{"compound": "mono-Cl-terminated Si(100)-(2×1) (one Cl bonded to each dimer atom)", "system": "etch step (*Si)SiCl3 + Cl(g) → *Si• + SiCl4(g) (Cl• breaking the last Si-Si back bond; once the site has reacted with 2 Cl2), lateral cell area of 1.18 nm²", "method": "r²SCAN+rVV10", "remark": "includes the strain of a crowded layer", "silicon-chlorine distance in the transition-state geometry, for the bond that forms [angstrom]": 2.92, "Si-Si distance at the transition state, a bond that the reaction breaks [angstrom]": 2.60, "lower limit of the imaginary vibrational frequency at the transition state [1/cm]": 250}